DFT results

## amorphous Al2O3 with 7.2 OH per nm², GeH4 adsorbed, 1.11 nm² cell
transition-state theory on ωB97M-V//r2SCAN+rVV10 results
remark: not checked against measurements; includes a surface proton's move; one patch of a glass that a learned potential made; the slab has a lower form
Arrhenius activation energy of molecular desorption (250 °C): 0.35 eV
log10 of the rate constant of molecular desorption in s⁻¹ (150 °C): 10.3
log10 of the rate constant of molecular desorption in s⁻¹ (250 °C): 11.1
log10 of the rate constant of molecular desorption in s⁻¹ (350 °C): 11.6
log10 of the rate constant of molecular desorption in s⁻¹ (450 °C): 12.0

## bare W(110), tetrakis(dimethylamido)hafnium adsorbed on a full inhibitor layer of diethyl sulfide (bound by Et2S → C2H5S* + C2H5*; 2.7 per nm²), 1.48 nm² cell
transition-state theory on optB88-vdW//r2SCAN+rVV10 results
remark: not checked against measurements; with estimated vibrations
Arrhenius activation energy of molecular desorption (250 °C): 0.82 eV
log10 of the rate constant of molecular desorption in s⁻¹ (150 °C): 9.3
log10 of the rate constant of molecular desorption in s⁻¹ (250 °C): 11.2
log10 of the rate constant of molecular desorption in s⁻¹ (350 °C): 12.4

## clean ruthenium (0001) surface, HfCl4 adsorbed on a full inhibitor layer of aniline (bound by aniline → C6H6N* + ½ H2; 1.9 per nm²), less one molecule per cell,, 1.57 nm² cell
transition-state theory on r2SCAN+rVV10 results
remark: not checked against measurements; with estimated vibrations
Arrhenius activation energy of molecular desorption (250 °C): 3.38 eV
log10 of the prefactor of molecular desorption in s⁻¹ (250 °C): 17.6
log10 of the rate constant of molecular desorption in s⁻¹ (150 °C): -22.7
log10 of the rate constant of molecular desorption in s⁻¹ (250 °C): -15.0
log10 of the rate constant of molecular desorption in s⁻¹ (350 °C): -9.8

## clean molybdenum (110) surface, bis(ethylcyclopentadienyl)ruthenium adsorbed on a full inhibitor layer of pyridine (bound by pyridine → C5H4N* + ½ H2; 4.6 per nm²), 1.54 nm² cell
transition-state theory on optB88-vdW//r2SCAN+rVV10 results
remark: not checked against measurements; with estimated vibrations
Arrhenius activation energy of molecular desorption (250 °C): 0.82 eV
log10 of the rate constant of molecular desorption in s⁻¹ (150 °C): 8.4
log10 of the rate constant of molecular desorption in s⁻¹ (250 °C): 10.3
log10 of the rate constant of molecular desorption in s⁻¹ (350 °C): 11.6

## methylated amorphous SiO2 (a model of SiOCH), with 2.8 Si-CH3 and 1.4 OH per nm², tricarbonyl(1,3-cyclohexadiene)ruthenium adsorbed, 1.45 nm² cell
transition-state theory on HSE06-D3(BJ)//r2SCAN+rVV10 results
remark: not checked against measurements; one patch of a glass that a learned potential made; the slab may have a lower form
Arrhenius activation energy of molecular desorption (250 °C): 0.63 eV
log10 of the rate constant of molecular desorption in s⁻¹ (150 °C): 10.8
log10 of the rate constant of molecular desorption in s⁻¹ (250 °C): 12.2

## OH-terminated amorphous HfO2 (6.7 OH nm⁻²), tetrakis(dimethylamido)hafnium adsorbed on a full inhibitor layer of 3-hexyne (bound by hexyne + H* → C6H11*; 2.5 per nm²), 1.19 nm² cell
transition-state theory on ωB97M-V//r2SCAN+rVV10 results
remark: not checked against measurements; one patch of a glass that a learned potential made; with estimated vibrations
Arrhenius activation energy of molecular desorption (250 °C): 0.75 eV
log10 of the rate constant of molecular desorption in s⁻¹ (150 °C): 10.2
log10 of the rate constant of molecular desorption in s⁻¹ (250 °C): 11.9
log10 of the rate constant of molecular desorption in s⁻¹ (350 °C): 13.1

## a-Si3N4 with 4.3 NH2/nm² and 4.3 NH/nm², (cyclopentadienyl)tris(dimethylamido)zirconium adsorbed, 1.16 nm² cell
transition-state theory on r2SCAN+rVV10 results
remark: not checked against measurements; one patch of a glass that a learned potential made; the slab has a lower form
Arrhenius activation energy of molecular desorption (250 °C): 0.98 eV
log10 of the prefactor of molecular desorption in s⁻¹ (250 °C): 19.1
log10 of the rate constant of molecular desorption in s⁻¹ (150 °C): 7.3
log10 of the rate constant of molecular desorption in s⁻¹ (250 °C): 9.6
log10 of the rate constant of molecular desorption in s⁻¹ (350 °C): 11.1
log10 of the rate constant of molecular desorption in s⁻¹ (450 °C): 12.2

## clean cobalt (0001) surface, HfCl4 adsorbed on a full inhibitor layer of acetylacetone (enol) (bound by Hacac → C5H7O2* + ½ H2; 2.7 per nm²), less one molecule per cell,, 1.47 nm² cell
transition-state theory on rev-vdW-DF2//r2SCAN+rVV10 results
remark: not checked against measurements; with estimated vibrations
Arrhenius activation energy of molecular desorption (250 °C): 1.91 eV
log10 of the rate constant of molecular desorption in s⁻¹ (150 °C): -5.2
log10 of the rate constant of molecular desorption in s⁻¹ (250 °C): -0.9
log10 of the rate constant of molecular desorption in s⁻¹ (350 °C): 2.1

## hydroxylated monoclinic ZrO2(-111), with 4.5 bridging OH per nm², MoCl5 adsorbed on a full inhibitor layer of acetic acid (bound by AcOH + OH* → C2H3O2* + H2O; 4.5 per nm²), less one molecule per cell,, 1.33 nm² cell
transition-state theory on HSE06-D3(BJ)//r2SCAN+rVV10 results
remark: not checked against measurements; with estimated vibrations
Arrhenius activation energy of molecular desorption (400 °C): 1.08 eV
log10 of the rate constant of molecular desorption in s⁻¹ (250 °C): 7.4
log10 of the rate constant of molecular desorption in s⁻¹ (400 °C): 9.7
log10 of the rate constant of molecular desorption in s⁻¹ (550 °C): 11.2

## clean (001) surface of C54-type TiSi2, tetrakis(dimethylamido)hafnium adsorbed on a full inhibitor layer of acetylacetone (enol) (bound by Hacac → C5H7O2* + H*; 2.6 per nm²), less one molecule per cell,, 1.57 nm² cell
transition-state theory on rev-vdW-DF2//r2SCAN+rVV10 results
remark: not checked against measurements; the slab has a lower form; with estimated vibrations
Arrhenius activation energy of molecular desorption (250 °C): 2.04 eV
log10 of the rate constant of molecular desorption in s⁻¹ (150 °C): -0.2
log10 of the rate constant of molecular desorption in s⁻¹ (250 °C): 4.4
log10 of the rate constant of molecular desorption in s⁻¹ (350 °C): 7.6

## bare TiN(100), (1-ethyl-1,4-cyclohexadiene)(ethylbenzene)ruthenium adsorbed on a full inhibitor layer of butanal (bound by butanal → C4H7O* + ½ H2; 5.6 per nm²), less one molecule per cell,, 1.78 nm² cell
transition-state theory on optB88-vdW//r2SCAN+rVV10 results
remark: not checked against measurements; with estimated vibrations
Arrhenius activation energy of molecular desorption (250 °C): 0.81 eV
log10 of the rate constant of molecular desorption in s⁻¹ (150 °C): 9.4
log10 of the rate constant of molecular desorption in s⁻¹ (250 °C): 11.3
log10 of the rate constant of molecular desorption in s⁻¹ (350 °C): 12.5

## OH-terminated amorphous Ta2O5 (4.7 OH nm⁻²), bis(cyclopentadienyl)ruthenium adsorbed, 1.27 nm² cell
transition-state theory on rev-vdW-DF2//r2SCAN+rVV10 results
remark: not checked against measurements; one patch of a glass that a learned potential made; the slab has a lower form
Arrhenius activation energy of molecular desorption (250 °C): 0.84 eV
log10 of the rate constant of molecular desorption in s⁻¹ (150 °C): 6.7
log10 of the rate constant of molecular desorption in s⁻¹ (250 °C): 8.6
log10 of the rate constant of molecular desorption in s⁻¹ (350 °C): 9.9
log10 of the rate constant of molecular desorption in s⁻¹ (450 °C): 10.8